First-principles data

According to r2SCAN+rVV10, rutile-type TiO$_{2}$ (coherently strained (111) film, biaxial ε$_{∥}$ = -2%, C2/m symmetry) (remark: not checked against measurements) has a normalised weight w_O at the valence band edge of 0.98 and a CBM Ti fraction of 0.96.

At the transition-state theory on r2SCAN+rVV10 level, the reaction SiH2Cl2(g) → SiH2Cl* + Cl* (dissociative adsorption; SiH2Cl goes to the Si rest atom and Cl to the Si adatom) at an adatom and the nearest rest atom (bare Si and bare Si) on clean Si(111)-2×2 with adatoms (1.54 nm² cell) (remark: this method missed its lab check on barriers) shows a lg(r/s⁻¹) per free surface site, gas → TS, 1 Torr, 400 °C of 1.5, a lg(r/s⁻¹) per free surface site, gas → TS, 1 Torr, 600 °C of 1.6, a lg(r/s⁻¹) per free surface site, gas → TS, 1 Torr, 800 °C of 1.6, a lg(r/s⁻¹) per free surface site, gas → TS, 1 Torr, 1000 °C of 1.7, a log10(k/s⁻¹) from the adsorbed state at 400 °C of 9.6 and a log10(k/s⁻¹) from the adsorbed state at 600 °C of 10.0.

At the r2SCAN level, an In atom (neighbours O at 2.08, 2.13, 2.13, 2.20 and 2.21 Å; nearest metal Zn at 3.03 Å; 3.76 Å from the defect) at interstitial H (charge 0; as H on metal; nearest metals Zn at 1.7 Å, Zn at 1.7 Å, Zn at 3.3 Å, Ga at 3.4 Å and In at 3.5 Å) in a-InGaZnO (In:Ga:Zn = 1:1:4) (remark: a learned potential made the glass; the structure isn't a minimum in HSE06; this form is never the stable one in HSE06) shows a spin-up minus spin-down s-electron count in the atomic PAW sphere of -0.002 electrons, a n$_{p}$↑ − n$_{p}$↓ within the atomic PAW sphere of -0.002 electrons and a d component of the site-projected spin magnetisation (PAW sphere) of 0.001 electrons.

At the transition-state theory on r2SCAN+rVV10 with PBEsol's prefactor level, a lone rhodium adatom on Rh(110) (remark: this method missed its lab check on barriers; functionals disagree on its spin; the slab's magnetism may be an artefact) shows a surface-diffusion hop rate per path, lowest-barrier direction, 25 °C of 140 s⁻¹, a surface-diffusion hop rate per path, lowest-barrier direction, 100 °C of 14000 s⁻¹, a surface-diffusion hop rate per path, lowest-barrier direction, 250 °C of 2.8e+06 s⁻¹ and a surface-diffusion hop rate per path, lowest-barrier direction, 400 °C of 5.2e+07 s⁻¹.

According to HSE06-D3(BJ)//r2SCAN+rVV10, the reaction O-H* + MoO2(acac)2 → O-MoO(OH)(acac)2* (MoO2(acac)2 = bis(acetylacetonato)dioxomolybdenum) on amorphous WO$_{3}$ with an OH density of 4.1 nm⁻², as a model of native W oxide (simulation cell cross-section 1.46 nm²) (remark: r2SCAN+rVV10 missed its lab check on barriers; a lower path may exist; one patch of a glass that a learned potential made) has an activation barrier relative to the adsorbed state of 0.78 eV and a ΔE‡ relative to the separated reactants of -0.71 eV.

At the HSE06 ΔSCF on r2SCAN geometries level, a Ga atom (neighbours O at 1.89, 1.91, 1.97 and 2.07 Å; H at 1.60 Å; nearest metal Ga at 2.93 Å; 1.6 Å from the defect) at an O vacancy holding two H (charge 0; as two H on metals; the missing O was bonded to 3 Ga; nearest metals Ga at 1.7 Å, Ga at 1.9 Å, Ga at 2.1 Å, Ga at 2.9 Å and Ga at 3.2 Å) in amorphous Ga$_{2}$O$_{3}$ (a-Ga$_{2}$O$_{3}$) (remark: not checked against measurements; a learned potential made the glass) shows a ΔE$_{B}$(Ga 2p) with respect to the pristine-film Ga average of 0.13 eV.

At the harmonic transition-state theory on r2SCAN+rVV10//rev-vdW-DF2 level, *MoOI$_{2}$ → *MoI$_{2}$ + *O over Mo(111) (remark: the same calculation in rev-vdW-DF2 missed its lab check on barriers; a bond is so stretched that an adsorbate may be little more than its pieces) shows a base-10 logarithm of the forward reaction rate constant in s⁻¹ at 200 °C of 4.8, a base-10 logarithm of the forward reaction rate constant in s⁻¹ at 300 °C of 6.2 and a base-10 logarithm of the forward reaction rate constant in s⁻¹ at 400 °C of 7.3.

At the r2SCAN+rVV10 level, a restructured surface of fluorine-containing amorphous SiO$_{2}$ following uptake of 2.8 HF per nm² (1.45 nm^2 surface supercell) (remark: a rebuilt layer, which a real surface needn't reach; from a provisional projection; one patch of a glass that a learned potential made) shows an ICOHP(F-Si), mean for added F bonded to 1 Si of -9.15 eV and a mean ICOBI per F–Si bond, added F with 1 Si neighbours of 0.68.

At the r2SCAN+rVV10 level, the reaction HfCl4 → HfCl3* + Cl* at a full inhibitor layer of 1-hexene (bound by BuCHCH2 → C6H11* + ½ H2; 3.4 per nm²), less one molecule per cell, on W (110), bare (simulation cell cross-section 1.48 nm²) (remark: not checked against measurements; the inhibitors move aside, over an unknown barrier) shows a final-state energy with products adsorbed, relative to reactants at infinite separation of -1.52 eV.

According to HSE06 on r2SCAN+rVV10 geometries, a vacuum-separated Hf$_{0.5}$Zr$_{0.5}$O$_{2}$ (101) slab containing 4 cation planes and constructed from the non-centrosymmetric orthorhombic structure (space group Pca2_1) (c as the polar axis, Hf layers alternating with Zr layers, 37 Å² surface cell with 3 H$_{2}$O added to each side and 1 H⁺ removed from the positive side and placed on the negative side) (remark: this method missed its lab check; sensitive to the arrangement of H; the k-mesh can miss a band edge) has an ionisation energy from the bulk band edge (polarisation's positive face) of 7.59 eV and an E$_{vac}$ − E$_{VBM}$(bulk) at the negative polar surface of 6.36 eV.

At the r2SCAN level, the Cl$_{i}$ defect in palladium monosilicide (PdSi) in Pnma (remark: a host atom left its site as it relaxed) shows a ΔV$_{rel}$, 192-site supercell of 30.9 Å^3, a nearest defect atom–Pd distance of 2.48 Å and a Q$_{Bader}$(Cl), defect atom of -0.56 e.

According to r2SCAN with HSE06 band edges, the Hf$_{Ga}$ defect in CuAu-I GaAlAs$_{2}$ (ordered structure, atoms exchanged with the bulk elements) (remark: not checked against measurements) has a defect formation energy with E$_{F}$ halfway between the VBM and CBM of 0.54 eV and an equilibrium charge state for a mid-gap Fermi level of 1 e.